DFT results

formula & space group & case & expt. & theory & theoretical bandgap energy [eV] \\
\hline
Ga4S3Se3 & P2/m & - & - & r²SCAN+D3(BJ) & 0.00 \\
ordered Al$_{0.5}$In$_{0.5}$N & #156 & - & Al0.5In0.5N (alloy, wurtzite, P63mc): optical gap 2.56 eV (film, sputtered on sapphire, degenerate n-type 10^20-10^21 cm-3, Burstein-Moss shifted) & DFT-PBEsol & 0.81 \\
ordered Sc$_{0.5}$Al$_{0.5}$N & #166 & - & - & HSEsol+SOC & 1.83 \\
ordered AlP$_{0.5}$As$_{0.5}$ & #156 & on the lattice of Ga2PAs & - & PBE0 & 3.08 \\
indium aluminum nitride In$_{2}$AlN$_{3}$ & #36 & - & - & DFT-r2SCAN & 1.26 \\
lanthanum ruthenium silicide LaRuSi & #129 & -4.5% biaxial strain in the (001) plane & - & DFT-PBEsol & 0.00 \\
titanium iridium silicide Ti$_{3}$IrSi$_{4}$ & #6 & -2.25% uniaxial strain along [100] & - & DFT-r2SCAN & 0.00 \\
ordered W$_{0.5}$Mo$_{0.5}$S$_{1.5}$Te$_{0.5}$ & #156 & -3% biaxial strain in the (0001) plane & - & GW (G₀W₀@LDA) & 1.06 \\
ordered In$_{0.4}$Ga$_{0.6}$Sb & #160 & +1% biaxial strain in the (0001) plane & unstrained In0.4Ga0.6Sb (alloy, F-43m): band gap 0.4 eV (polycrystal, 300 K, electrical and optical) & DFT-PBE & 0.00 \\
strontium hafnium tin oxide Sr$_{2}$HfSnO$_{6}$ & #87 & - & - & DFT-PBE & 4.23 \\
potassium lanthanum tin oxide KLaSn$_{2}$O$_{6}$ & #123 & -1.5% uniaxial strain along [001] & - & HSE06@PBE & 3.31 \\
Al$_{2}$InSb$_{2}$As & #156 & - & - & PBE+D4 & 0.32 \\